Computed values

BaLaAuS2Se (space group Cmcm); GGA-PBEsol; static dielectric constant ε_0: 17.1